Computed values

low-cristobalite SiO2 (101) facet terminated by single silanols at 4.9/nm², surface O atom (bonded to Si, and to Ta of the adsorbate; 0.3 Å below the adsorbate-free surface's top heavy atom) beside the adsorbed product of the step O-H* + TaCl5 → O-TaCl4* + HCl, areal coverage of 0.61 per square nanometer; HSE06 ΔSCF on r2SCAN+rVV10 geometries (remark: its lab check passed, but had no case like this; the product may have lower forms); oxygen 1s ionisation energy referred to the adsorbate-free surface's vacuum level after calibration against a single measured line: 537.44 eV; ΔBE(O 1s) vs. the substrate peak: -0.52 eV